Simulation summary

According to PET-OMat-S (machine-learned potential), ScPd2 (Fd-3m) has a heat of formation of -0.69 eV atom⁻¹. According to LDA, MoIr3Si5 (P3m1) (remark: doubtful: it includes the strain energy of another functional's geometry) has a heat of formation of -0.47 eV atom⁻¹.